FeSb<sub>2</sub>O<sub>6</sub> in P4<sub>2</sub>/mnm, tetragonal, (100) facet, 9.4 Å slab by N12 (remark: doubtful) -> near-E<sub>F</sub> spin polarization -59.73 %
Pd<sub>7</sub>Au in Fm-3m, cubic, Co atom occupying a Pd lattice site (Co<sub>Pd</sub>) (next to 2 Au and 10 Pd), Co doping level: 14.3% by rev-vdW-DF2 (remark: doubtful) -> near-E<sub>F</sub> spin polarization -42.86 %, net spin magnetic moment per cell 4.014 μB
CrRu2Sn in R-3m, V substituting for Cr, 1 in 8 by optB88-vdW -> near-E<sub>F</sub> spin polarization 10.54 %, net spin magnetic moment per cell 2.287 μB, max. atomic spin moment m<sub>s</sub> 2.572 μB
CrPt in P4/mmm, tetragonal, (101) facet, 8.7 Å slab by GGA-PBEsol (remark: not the ground state; doubtful: the cells may be in different spin or electronic states, so their differences needn't come from the stated change) -> near-E<sub>F</sub> spin polarization 9.37 %, max. atomic spin moment m<sub>s</sub> 2.374 μB
Sr<sub>3</sub>Co<sub>2</sub>O<sub>4</sub>Cl<sub>2</sub> in I4/mmm, tetragonal, (101) facet, 7.6 Å slab by DFT-LDA (remark: doubtful) -> near-E<sub>F</sub> spin polarization -90.22 %
La<sub>3</sub>TiAlS<sub>7</sub> in P6<sub>3</sub>, hexagonal, Br atom occupying a S lattice site (Br<sub>S</sub>) (site 3 of 3), site fraction 1/14 by r2SCAN+rVV10 (remark: doubtful) -> near-E<sub>F</sub> spin polarization 37.42 %
Fe<sub>2</sub>Ga<sub>2</sub>S<sub>5</sub>, Cr atom occupying a Fe lattice site (Cr<sub>Fe</sub>) in a sheet, site fraction 1/8 by r²SCAN (remark: not the ground state; doubtful) -> near-E<sub>F</sub> spin polarization -31.15 %
Ag<sub>2</sub>NiO<sub>2</sub> in R-3m, rhombohedral by mBEEF (remark: doubtful) -> near-E<sub>F</sub> spin polarization 81.87 %
Ni2As in Fm-3m, Fe substituting for Ni, 1 in 16 by r2SCAN+rVV10 (remark: doubtful) -> near-E<sub>F</sub> spin polarization -2.22 %, net spin magnetic moment per cell 4.368 μB
CoAgCu<sub>4</sub> in P4mm, tetragonal, (110) facet, 3.7 Å slab by r2SCAN+rVV10 (remark: doubtful) -> near-E<sub>F</sub> spin polarization -36.64 %
FeRh5Ga4 in P4/mmm, (110) surface, 4.2 Å film by AM05 (remark: doubtful) -> near-E<sub>F</sub> spin polarization -19.32 %
NaRhF₆ in Fm3̄m, #225, oxygen atom occupying a fluorine lattice site, 16.7% O by v2-sregTM -> near-E<sub>F</sub> spin polarization 30.95 %, net spin magnetic moment per cell 2.999 μB, max. atomic spin moment m<sub>s</sub> 1.313 μB
MoIr2Co in Amm2, neutral Ir vacancy (site 2 of 3), 32-atom cell by GGA-PBEsol (remark: doubtful: the cells may be in different spin or electronic states, so their differences needn't come from the stated change) -> near-E<sub>F</sub> spin polarization 1.41 %, net spin magnetic moment per cell 1.419 μB, max. atomic spin moment m<sub>s</sub> 0.630 μB
Co<sub>2</sub>Ni in I4<sub>1</sub>/amd, tetragonal, (001) facet, 10.3 Å slab by r²SCAN (remark: doubtful) -> near-E<sub>F</sub> spin polarization -58.69 %
Co<sub>2</sub>FeGe in Pm-3m, cubic by r²SCAN (remark: doubtful) -> near-E<sub>F</sub> spin polarization 13.17 %
MnRh<sub>2</sub>Ga in Fm-3m, cubic, (110) facet, 6.3 Å slab by r2SCAN+rVV10 (remark: doubtful) -> near-E<sub>F</sub> spin polarization 47.99 %
CoAuSn<sub>6</sub> in R-3, rhombohedral, Fe atom occupying a Co lattice site (Fe<sub>Co</sub>), site fraction 1/4 by HSE -> near-E<sub>F</sub> spin polarization -1.28 %, net spin magnetic moment per cell 2.956 μB, max. atomic spin moment m<sub>s</sub> 3.111 μB
Cr<sub>2</sub>Al<sub>3</sub> in P4<sub>1</sub>32, cubic, (001) facet, 8.1 Å slab by GGA-PBEsol (remark: doubtful: the cells may be in different spin or electronic states, so their differences needn't come from the stated change) -> near-E<sub>F</sub> spin polarization 1.13 %
TaCo<sub>2</sub>Al<sub>5</sub> in I4/mmm, tetragonal, (100) facet, 5.8 Å slab by r2SCAN+rVV10 (remark: doubtful) -> near-E<sub>F</sub> spin polarization -13.04 %
6R-TaS2 in R3m, Mn substituting for Ta (site 1 of 2), 1 in 8 by r²SCAN (remark: doubtful) -> near-E<sub>F</sub> spin polarization 0.86 %, net spin magnetic moment per cell 5.852 μB
FeCoAs<sub>4</sub> in P2/m, monoclinic by r²SCAN -> near-E<sub>F</sub> spin polarization 11.14 %, max. atomic spin moment m<sub>s</sub> 0.645 μB
Ag<sub>3</sub>CuCo<sub>2</sub>Sn<sub>2</sub> in R-3m, rhombohedral by HSEsol (remark: doubtful) -> near-E<sub>F</sub> spin polarization -17.15 %, max. atomic spin moment m<sub>s</sub> 1.956 μB
CoCu<sub>5</sub>Al<sub>4</sub> in C2/m, monoclinic, (010) facet, 5.9 Å slab by GGA-PBEsol (remark: doubtful) -> near-E<sub>F</sub> spin polarization -10.12 %
HfTiVSe6, neutral Se vacancy (next to 2 Hf and 1 Ti) in a sheet, 27-atom cell by HSE -> near-E<sub>F</sub> spin polarization 54.38 %, net spin magnetic moment per cell 5.002 μB, max. atomic spin moment m<sub>s</sub> 1.928 μB